Within hybrid DFT (HSE06), BaMnSO (space group P21/m) (+2% biaxial strain in the (010) plane, other dimensions held) is found to have a calculated energy band gap of 3.20 eV.
C2BiO3 (space group C2/m) (-0.8% biaxial strain in the (100) plane) was studied in HSE06+D3, where its calculated energy band gap equals 3.54 eV.
cubic RhGa (space group Pm-3m, no. 221) (in the CoGa lattice) was studied in hybrid DFT (HSE06), where its calculated energy band gap equals 0.00 eV.
monoclinic SiSSe (space group C2/m, no. 12) ((001) biaxial strain, ε∥ = -4.5%, ε⊥ = 0) was studied in rVV10, where its calculated minimum direct band gap equals 2.040 eV.
Within DFT (PBEsol), trigonal SrSbAsO6 (space group P312, no. 149) is found to have a Voigt–Reuss–Hill shear modulus of 53.20 GPa, a Young's modulus E in the Hill approximation of 137.2 GPa, a c11 of 249.3 GPa, a c12 of 111.9 GPa and a c13 of 55.02 GPa.
cubic Zr3Zn (space group Pm-3m, no. 221) was studied in hybrid DFT (HSE06), where its calculated energy band gap equals 0.00 eV.
BaMgO2 (space group P3121) was studied in rigid-ion Morse (force field) (remark: without LO-TO splitting), where its maximum zone-center phonon frequency (no LO-TO splitting) equals 670 1/cm.
Within DFT (r2SCAN), trigonal Fe2Co (space group P-3m1, no. 164) (-3% (0001) biaxial strain) is found to have a net magnetization of 2.38 μB per atom.
orthorhombic GaNbO4 (space group Cmcm, no. 63) was studied in rMGGAC, where its reciprocal of the direction-averaged inverse hole effective mass equals 1.336 m_0.
cubic CsO4Cl (space group F-43m, no. 216) was studied in hybrid DFT (HSE06), where its lowest q = 0 optical phonon frequency ν_opt (minus sign if imaginary) equals 29.15 1/cm.
monoclinic BF2 (space group P21/c, no. 14) (external pressure of 1 GPa) was studied in rVV10 (remark: without LO-TO splitting), where its maximum zone-center phonon frequency (no LO-TO splitting) equals 1366 1/cm.
tetragonal Ba2Ga (space group I4/mmm, no. 139) was studied in DFT (PBEsol) (remark: doubtful), where its c-axis Drude plasma frequency equals 2.257 eV.